Computed values

Ca$_{2}$CdI$_{6}$ in C2/m, no. 12; SevenNet-l3i5+D3(BJ) (machine-learned potential); B$_{0}$: 14 GPa